[DFT-PBEsol] Ir cluster of 2 atoms on β-Si3N4(10-10) carrying 4.5 NH2/nm² and 4.5 NH/nm², most stable structure located, not reacted with the substrate (remark: the same calculation in r2SCAN+rVV10 missed its lab check; a lower flat form between the capping groups may have been missed; rests on an intact structure that is metastable against reacting with the surface): formation energy per atom relative to the bulk metal = 4.22 eV, E_bind per atom, free-atom reference (positive = stable) = 4.16 eV
[DFT (r2SCAN)] Σ29 (520)[001] symmetric tilt grain boundary in bcc W (remark: this method missed its lab check): EGB = 2.83 J m⁻², interfacial excess volume per unit area = 0.35 Å